* clean Mo(110), reaction [C4H9S]* + Mo(CO)6 → [C4H9S]Mo(CO)5* + CO at a full inhibitor layer of butanethiol (bound by BuSH → C4H9S* + ½ H2; 5.9 per nm²), less one molecule per cell,, A = 1.54 nm², P = 10 Pa: transition-state theory on rev-vdW-DF2//r2SCAN+rVV10 (remark: not checked against measurements; from a constrained structure, not a true saddle; with estimated vibrations) log10 of the forward rate constant from the adsorbed state (s⁻¹) at 250 °C -13.4
* gaseous Ni(OAc)2: PBE0-D3(BJ) (remark: a ground state's spin is unsure) energy of the broken-symmetry singlet relative to the triplet 3.2 kJ/mol
* hexagonal boron nitride, Sn substitutional on B (Sn_B): r2SCAN+rVV10 tin Bader net charge at a total defect charge of +1 2.20 e, tin Bader net charge at a total defect charge of 0 1.66 e, tin Bader net charge at a total defect charge of -1 1.22 e
* the gas-phase dissociation CoCl → Co + Cl: B2GP-PLYP-D3(BJ)//ωB97X-D3(BJ) (remark: not checked against measurements; the double hybrid and the other functionals disagree; spin-contaminated; an electronic state is unsure) bond cleavage energy at 0 K 3.24 eV